Calculated properties

When MgOs₄Ta₃(101) (space group I4/mmm) is calculated with DFT (r2SCAN), the work function is 4.4 eV.
When the (31-2) surface of Zr5BN4 (space group C2/m) is calculated with DFT (r2SCAN), the work function is 2.7 eV.
When the (210) surface of ThWSi2 (space group Pnma) is calculated with DFT (LDA), the work function is 4.2 eV.
We ran r²SCAN+rVV10 on Bi₁₂LaNi₄(310) (space group Im3̄) (spin polarization neglected) and found that its work function is 4.1 eV.